{"compound": "monoclinic ZrO₂", "space_group": "P2₁/c", "system": "La_Zr-Nb_Zr associate, charge +1, spin 1/2, about C1 symmetry, nucleus: Nb with 7 O at 1.87 to 2.30 Å, part of the defect, 4.65 Å from the atom with the most spin", "method": "HSE06", "remark": "transition-metal guests' couplings missed their lab check; a lower, rearranged state exists", "isotropic ⁹³Nb hyperfine coupling a [MHz]": -0.32, "axial ⁹³Nb hyperfine coupling b (A∥ = a + 2b) [MHz]": 0.20}
{"compound": "α-Al₂O₃", "system": "Nb_Al center, charge +1, spin 1/2, about C1 symmetry, nucleus: Nb with 6 O at 1.90 to 2.09 Å, part of the defect and with the most spin", "method": "HSE06", "remark": "transition-metal guests' couplings missed their lab check; much of the isotropic part may be the PAW potential's error; the PAW potential put a test molecule's isotropic part far off; the orbital term is left out, and may be large", "isotropic ⁹³Nb hyperfine coupling a [MHz]": -260}